r2SCAN meta-GGA predicts that hexagonal TiCoSi (P-62m) has an E_form of -0.75 eV/atom. PBEsol+D3(BJ) predicts that Ba4SrAu2O8 (I4/mmm) (remark: doubtful: it includes the strain energy of another functional's geometry) has an E_form of -2.16 eV/atom. GGA-PBEsol gives trigonal Rh5Co7 (P3m1) an E_form of 0.07 eV/atom. r2SCAN meta-GGA gives monoclinic Cu2HgGeSTe3 (Cm) an E_form of -0.19 eV/atom.